Computed values

Al(N(CH₃)₂)(Cp)* → Al(N(CH₃)₂)* + (Cp)* at the Al-terminated NiAl(100) surface | RPBE//rev-vdW-DF2 (remark: this method puts whole depositions too far uphill; an adsorbate's ring lies on the surface, and has nearly left its metal) | reaction energy (each species adsorbed separately): -0.61 eV
ZnMgSe₂ (P4̄m2, no. 115), copper incorporated on the magnesium sublattice (Cu_Mg), ordered alloy | r²SCAN+rVV10 | Bader charge of the Cu atom (defect charge +1): 0.60 e | Bader charge of the Cu atom (defect charge 0): 0.58 e | Bader charge of the Cu atom (defect charge -1): 0.40 e
Pt(111)/w-AlN(0001)/Pt(111) capacitor in short circuit, 8 cation planes thick, fcc Pt strained to fit the film, single domain, with 1/3 F added for each outermost cation at its top interface, polarized toward the top interface | RPBE on r²SCAN+rVV10 geometries (remark: not checked against measurements; an electrode reconstructed) | out-of-plane electric field in the film (negative if it opposes the polarization): -3.0 MV/cm
reaction WH2Cp2(g) → W(s) + 5/3 CHCCHCHCCH(g) + 8/3 H2(g) | r²SCAN+rVV10//rev-vdW-DF2 (remark: this method missed its lab check, putting depositions too far uphill) | electronic reaction energy: 7.39 eV | reaction free energy with each gas at 1 bar (200 °C): 4.13 eV | reaction free energy with each gas at 1 bar (300 °C): 3.56 eV | reaction free energy with each gas at 1 bar (400 °C): 2.98 eV
O dangling bond (backed by one Si) with Cl in place of the O near the interface of SiO2 on Si0.75Ge0.25(001) strained to Si, at a depth of 5.4 Å in amorphous SiO₂ from interface 1 | HSE06 hybrid DFT (remark: one site in one model; shallow levels aren't counted) | stable charge across the gap of Si0.75Ge0.25: 0.00 e
rhombohedral BaTiO3 (R3m), Au on Ti's site | HSE06 hybrid DFT (remark: spin-orbit coupling matters here, and is left out; less sure for a partly filled d or f shell; the host's gap is unsure) | transition level above valence band (+1/-1): 1.62 eV | transition level below conduction band (+1/-1): 2.53 eV | transition level above valence band (-1/-2): 2.24 eV | transition level below conduction band (-1/-2): 1.92 eV | transition level above valence band (-2/-3): 2.78 eV | transition level below conduction band (-2/-3): 1.38 eV
Al substituted for Si at the Σ3 (111)[11̄0] STGB in cubic fluorite-type NiSi₂, 0.88 nm² per solute atom | GGA-PBEsol (remark: not checked against measurements) | Rice-Wang change in the work of separation per solute atom (negative if embrittling) (solute at its most stable site on either fracture surface): -0.49 eV
low-density amorphous structure of InGaZnO₄ at 5.24 grams per cubic centimetre, O atom (bonded to 1 In, 1 Ga and 2 Zn; to 1 In, 1 Ga and 1 Zn without the defect; 3.69 Å from the defect) at interstitial H (charge +1; as a hydroxyl; nearest metals Ga at 2.4 Å, Ga at 2.6 Å, In at 2.8 Å, In at 3.1 Å and Zn at 3.3 Å) | r2SCAN meta-GGA (remark: not checked against measurements; a learned potential made the glass; includes a lasting rearrangement of the glass; without the cell's charged background, about 0.2 eV higher per unit of positive charge; with the core hole its sign may differ) | initial-state O 1s binding-energy shift (relative to its element's mean in the defect-free film): 0.54 eV | initial-state O 1s binding-energy shift (relative to the same atom without the defect): 0.68 eV
gas-phase abstraction Ti(CH3)2Cp2 + Cl → Ti(CH2)(CH3)Cp2 + HCl | PBE0-D3(BJ)//ωB97X-D3(BJ) (remark: the same calculation in ωB97M-V missed its lab check on transition metals' reaction enthalpies) | reaction enthalpy at 298 K: -32.8 kJ/mol
dissociation of adsorbed N₂O into N₂* and O* on Ir(111) bearing 1.9 hexafluoroacetylacetonate per nm², 1.61 nm² cell, hfac: hexafluoroacetylacetonate | r²SCAN+rVV10//rev-vdW-DF2 (remark: the same calculation in rev-vdW-DF2 missed its lab check on clean surfaces' barriers) | activation barrier from the adsorbed reactant: 0.17 eV | reverse activation barrier from the separately adsorbed products: 2.39 eV | energy of the transition state relative to the gas-phase reactant: -0.56 eV
GaN (0001̄) face covered with adsorbed hydrogen, reaction InCH3(g) + H* → InH(CH3)* (insertion in a surface bond) at a surface N atom, θ_H = 0.75 ML, cell area 1.05 nm² | ωB97M-V//r²SCAN+rVV10 (remark: not checked against measurements) | adsorption energy before reaction (negative if bound): -1.23 eV | reaction energy (from the separated reactants to the product): -0.92 eV
gallium dangling bond back-bonded to three arsenic atoms near the interface of Al₂O₃ with the (110) surface of In₀.₅Ga₀.₅As, 1.2 Å into the In0.5Ga0.5As from interface 1, the upper (110) face of In0.5Ga0.5As against Al2O3, total charge 0, reaction: Ga-H + H′2 → Ga-H′ + HH′ | r2SCAN meta-GGA (remark: one path at one site in one model; not checked against measurements) | energy of the initial state relative to the neutral passivated site alone and H2 in the gas: 0.59 eV | energy of the transition state relative to the neutral passivated site alone and H2 in the gas: 1.29 eV | energy of the final state relative to the neutral passivated site alone and H2 in the gas: 0.10 eV